DFT results

With r2SCAN, we obtain for hydrogen interstitial (H_i) in amorphous Sn-Zn oxide with Sn:Zn = 2:1 (remark: a learned potential made the glass; probably too shallow; leaves out levels buried in the valence band) a std. dev. over sites of the occupied H KS level, charge -1 of 0.12 eV.